First-principles data

CGe₈Si₃ in #156 | r2SCAN meta-GGA | atomic volume: 20.2 Å³/atom